{"compound": "C₁₀H₁₆Cl₂Si₂", "space_group": "P2₁/c, No. 14", "method": "r²SCAN+rVV10 shifted to the HSE06 gap", "photon energy hν at the 1 per micron onset of direct absorption [eV]": 5.31, "calculated onset energy in excess of the band gap E_g [eV]": 0.01, "photon energy hν at the 10 per micron onset of direct absorption [eV]": 5.36, "direct absorption coefficient at 589 nm [per μm]": 0.00, "ideal solar cell efficiency for a 0.5 μm thick absorber with direct absorption only [%]": 0.0}